Calculated properties

| compound | symmetry | system | theory | remark | result |
|---|---|---|---|---|---|
| OH-terminated amorphous HfO2 (6.7 OH nm⁻²) | - | reaction Hf(NMe2)4 → HfC8H24N4(H)* (in which the surface's O-H bond parts, with what it took from the surface in brackets; Hf(NMe2)4 = tetrakis(dimethylamido)hafnium) at a full inhibitor layer of butanethiol (bound by BuSH + OH* → C4H9S* + H2O; 3.3 per nm²), in-plane cell area 1.19 nm² | rev-vdW-DF2//r2SCAN+rVV10 | not checked against measurements; one patch of a glass that a learned potential made | reaction energy to the adsorbed products, relative to the separated reactants -1.42 eV |
| isolated neutral K–Cu atom pair | - | lowest electronic state obtained, classical binary collision, repulsive part of the potential only, energy in the centre-of-mass frame | scalar-relativistic r2SCAN | not checked against measurements | transport cross section at 100 eV 3.18 Å²; transport cross section at 300 eV 1.88 Å²; transport cross section at 1000 eV 1.00 Å²; transport cross section at 3000 eV 0.492 Å² |
| amorphous Si3N4 with 4.3×10¹⁴ cm⁻² NH2 and 4.3×10¹⁴ cm⁻² NH | - | reaction N-H* + HfCp2Me2 → N-Hf(C5H5)2Me* + CH4 (HfCp2Me2 = bis(cyclopentadienyl)dimethylhafnium) at a full inhibitor layer of acetic acid (bound by AcOH + NH2* → C2H3O2* + NH3; 4.3 per nm²), 1.16 nm² surface unit cell, gas-phase pressure of 10 Pa | transition-state theory on rev-vdW-DF2//r2SCAN+rVV10 | not checked against measurements; from a constrained structure, not a true saddle; its edge-sharing tetrahedra may be unusually reactive; one patch of a glass that a learned potential made; the slab has a lower form; with estimated vibrations | log10 of the net rate per site in s⁻¹ at 150 °C, ignoring competing reactions -17.9; log10 of the net rate per site in s⁻¹ at 250 °C, ignoring competing reactions -15.0; log10 of the net rate per site in s⁻¹ at 350 °C, ignoring competing reactions -13.1 |
| Si-I | - | Na interstitial, lowest-energy configuration for each charge state | HSE06 | - | triply degenerate eigenvalue of the elastic dipole tensor (q = +1, EF = Ev, > 0 for dilatation of the crystal) 8.9 eV |
| SF4 adsorption complex on OH-covered amorphous SiO2, with 4.1 OH groups/nm² | - | non-dissociative adsorption, θ = 0.69 nm⁻² | r2SCAN+rVV10 | one small patch, and a learned potential made the glass; the surface is metastable, as it has a lower form | deformation energy of the surface 0.04 eV; adsorbate distortion energy 0.06 eV; E_int between the deformed adsorbate and surface -0.74 eV; non-local van der Waals contribution to the adsorption energy -0.25 eV; change in vibrational zero-point energy (ZPE) due to adsorption 0.02 eV; harmonic wavenumber of the highest-frequency adsorbate mode 861 cm-1 |
| wurtzite GaN | - | F substituting for N neighboring the F interstitial, charge +1, atom: F with 2 Ga at 1.92 to 1.93 Å and 1 F at 2.13 Å, part of the defect | HSE06 ΔSCF on r2SCAN geometries | such values missed their lab check, which had only other elements | F 1s binding energy minus that of fluorine substituting for nitrogen in charge state +2 -1.49 eV |
| TaC | No. 225 | random substitution of carbon by chlorine, 6% of C sites, equivalent to 2.9 per 100 total lattice sites | r2SCAN on PBEsol geometries | - | g(EF), electronic density of states per atom at the Fermi level 0.32 states/(eV atom) |
| wurtzite-type AlN with beryllium substituted on 12.5% and zirconium on 12.5% of the cation sites | - | 0 GPa, Al36Be6Zr6N48 quasirandom supercell, single configuration | r2SCAN+rVV10 | - | ECN(N) 3.9; d_mean(N), bond length 1.899 Å |
| zinc blende GeSi | No. 216 | H interstitial, ordered model, q = +1, n_def = 1×10²⁰ cm⁻³, without phonon-carrier scattering | HSE06 (partly with r2SCAN force constants) + T-matrix and Boltzmann transport | the same calculation in r2SCAN missed its lab check on dopants that give free carriers; the real, disordered material conducts heat much less well; rough, as an atom is too loosely held to be harmonic | κL (300 K, boundary MFP 20 nm) 9.26 W/(m K); κL (300 K, boundary MFP 100 nm) 22.1 W/(m K); κL (300 K, boundary MFP 1000 nm) 46.6 W/(m K) |
| 3C-SiC | - | Mn substituting for C, charge state +2, 3 unpaired electrons, off-site Mn resembling a vacancy-interstitial pair, free-carrier scattering neglected | PBEsol (partly with r2SCAN force constants) + T-matrix and Boltzmann transport | the same calculation in r2SCAN missed its lab check on dopants that give free carriers; the defect's scattering is probably a little low; leaves out scattering by the defect's spin or reorientation; may not be converged in the phonon mesh; from a small supercell, whose images affect the defect strongly | defect density required to reduce the lattice thermal conductivity by 10% at 300 K 2e+18 cm⁻³; defect density required to reduce the lattice thermal conductivity by 50% at 300 K 3.1e+19 cm⁻³ |
| the aqueous oxidation of the Si-Si bond of Si(OH)3-SiH3 (a cluster model of silicon) by peracetic acid | - | 3 further explicit waters, etchant at 1 mol/L, multistep oxidation | ωB97M-V/C-PCM//B3LYP-D4 | this method missed its lab check | Gibbs free energy barrier at 25 °C (largest rise from the reactants or any preceding minimum) 87.0 kJ/mol; common logarithm of the transition-state theory (TST) rate per bond per second in 1 molar etchant at 25 °C -2.4 |
| the gas-phase dissociation Cu(OMe) → Cu + OCH3 | - | - | B2GP-PLYP-D3(BJ)//ωB97X-D3(BJ) | not checked against measurements | D_0 2.50 eV |
| RuAl | No. 221 | O interstitial migration | r2SCAN+rVV10 on rescaled r2SCAN geometries | not checked against measurements | migration energy for three-dimensional diffusion excluding zero-point energy 1.79 eV; Em for 3D diffusion (incl. r2SCAN ZPE) 1.76 eV |
| gas-phase reaction GaH2(hmds) → GaH2 + hmds | - | hmds: bis(trimethylsilyl)amido | a collision-limit estimate on r2SCAN-D4//PBE0-D3(BJ) | not checked against measurements | log10 of an upper bound on the high-pressure rate constant in s⁻¹ at 200 °C -22.4; log10 of an upper bound on the high-pressure rate constant in s⁻¹ at 300 °C -15.2; log10 of an upper bound on the high-pressure rate constant in s⁻¹ at 400 °C -10.2 |
| clean Cu(111) | - | reaction SiMe3(NMe2) → C5H14NSi* + H* (by C-H scission; SiMe3(NMe2) = (dimethylamino)trimethylsilane), in-plane cell area 0.88 nm² | optB88-vdW//r2SCAN+rVV10 | r2SCAN+rVV10 missed its lab check on barriers | reaction barrier from the adsorbed state 0.94 eV; transition-state energy relative to the separated reactants 0.13 eV |
| C_S in free-standing monolayer penta-PdS2 | - | - | r2SCAN+rVV10 | a lower bound, as the guest's own compounds aren't counted; not checked against measurements | formation energy of the neutral defect under S-rich conditions, with C from graphite 2.60 eV; formation energy of the neutral defect under Pd-rich conditions, with C from graphite 2.28 eV |